Simulation summary

* hexagonal MoSeTe (P-6m2), ε_biax = -1% in the (0001) plane: DFT-LDA (remark: without LO-TO splitting) highest-frequency Γ mode without LO–TO splitting 341 1/cm
* GeHf2O6 (C222): PET-OMat-S (machine-learned potential) cell volume per atom 22 A^3/atom
* trigonal Zr2HfS6 (P-3m1): r²SCAN cell volume per atom 20 A^3/atom
* orthorhombic ordered TiSi0.5Ge0.5 (Pmmm), +1.6% uniaxial strain parallel to [100]: GGA-PBEsol maximum distance from Ti to its first-shell neighbors 2.854 Å, mean lateral strain ε_lat -0.737 %
* tetragonal ZnSbBiSe (P4/nmm), under 3 GPa: CHGNet 0.3.0 (machine-learned potential) cell volume per atom 25 A^3/atom
* tetragonal K2SnBr6 (P4/mnc), -1% uniaxial strain along [100]: GGA-PBE cell volume per atom 35 A^3/atom
* tetragonal HgGaAlTe4 (I-4): GGA-PBEsol cell volume per atom 32 A^3/atom
* AuCu3-type ScPd3: GGA-PBEsol average DOS within approximately ±0.2 eV of the Fermi level 0.666 states/eV per atom, average electron speed at the Fermi level 3.673 10⁵ m/s, arithmetic mean of the Voigt and Reuss shear moduli 71.37 GPa, modulus of elasticity (Hill average) 187.7 GPa, elastic tensor component C11 229.0 GPa, elastic tensor component C12 139.0 GPa